| Formula | Space group | Method | Result |
|---|---|---|---|
| VNbS$_4$ | P2$_1$/c | DFT (PBEsol) | energy of formation -0.91 eV/atom |
| BaFeBO4 | Cccm | PBE+U | largest spin moment on one atom 4.180 μB |